Simulation summary

Crystal, Symmetry, Theory, Bulk modulus K [GPa]
In₅Se₂S₄, "R3̄m, No. 166", DFT (r2SCAN), 34
ordered SnAs₀.₂₅P₀.₇₅, "R3̄, No. 148", r2SCAN+rVV10, 22
Lu₂Cu₂O₅, "Pna2₁, No. 33", r2SCAN+U, 139
Ta₂Zn₃Al₁₄Si, "R3̄m, No. 166", DFT (r2SCAN), 109
Ba₄AgHgSnSb, "R3m, No. 160", r2SCAN+rVV10, 31
ScGaNb₂O₈, "P2, No. 3", DFT (r2SCAN), 195
Zr₄N₃Cl₂, "P3̄m1, No. 164", r2SCAN+D4, 70
Ti2NbN4, Cmmm, DFT (PBEsol), 219
Mg3CdS4, P-43m, DFT (r2SCAN), 60
LiSnS, "C2/m, No. 12", DFT (r2SCAN), 35
Cu₅Ta₃O₁₀, "C2/m, No. 12", r2SCAN+U, 83
W₃TeO₁₂, "R3̄, No. 148", r2SCAN+U, 70